DFT results

r2SCAN gives Li4SeS in P4/mmm a modulus of elasticity in shear of 31.6 GPa, a Young's modulus of 74.4 GPa, a Poisson's coefficient ν of 0.18, a D_calc of 2.32 g/cm3, a bulk modulus of elasticity of 38.6 GPa and a universal anisotropy of 0.00.
r2SCAN+rVV10 gives cubic BaCl2 in Fm-3m a modulus of elasticity in shear of 13.4 GPa, a Young's modulus of 35.5 GPa, a Poisson's coefficient ν of 0.33, a D_calc of 3.57 g/cm3, a bulk modulus of elasticity of 34.4 GPa and a universal anisotropy of 0.29. Measurements on BaCl2 (Pnma) find a bulk modulus of 47.2 GPa. Measurements on BaCl2 (α, Pnma) find a density of 3.856 g/cm³.
r2SCAN gives WCrRhIr in Pmmm a modulus of elasticity in shear of 169 GPa, a Young's modulus of 422 GPa, a Poisson's coefficient ν of 0.25, a D_calc of 15.8 g/cm3, a bulk modulus of elasticity of 283 GPa and a universal anisotropy of 0.53.
r2SCAN gives Zr2NiCu3Al2 in P3m1, trigonal a modulus of elasticity in shear of 75.3 GPa, a Young's modulus of 192 GPa, a Poisson's coefficient ν of 0.28, a D_calc of 6.69 g/cm3, a bulk modulus of elasticity of 144 GPa and a universal anisotropy of 0.13.
r2SCAN+rVV10 predicts that C6H10 in P-1, triclinic has a modulus of elasticity in shear of 7.4 GPa, a Young's modulus of 17.9 GPa, a Poisson's coefficient ν of 0.22, a D_calc of 1.14 g/cm3, a bulk modulus of elasticity of 10.4 GPa and a universal anisotropy of 0.78.
r2SCAN gives Hf5RuZn4 in P4/mmm, tetragonal a modulus of elasticity in shear of 61.9 GPa, a Young's modulus of 162 GPa, a Poisson's coefficient ν of 0.31, a D_calc of 11.9 g/cm3, a bulk modulus of elasticity of 139 GPa and a universal anisotropy of 0.90.
r2SCAN predicts that Zr4TiIn5 in P4/mmm, tetragonal has a modulus of elasticity in shear of 54.3 GPa, a Young's modulus of 138 GPa, a Poisson's coefficient ν of 0.27, a D_calc of 7.64 g/cm3, a bulk modulus of elasticity of 98.8 GPa and a universal anisotropy of 0.80.
r2SCAN predicts that Zr2Mn3Fe in Ama2, orthorhombic has a modulus of elasticity in shear of 67.0 GPa, a Young's modulus of 159 GPa, a Poisson's coefficient ν of 0.19, a D_calc of 6.96 g/cm3, a bulk modulus of elasticity of 85.2 GPa and a universal anisotropy of 0.06.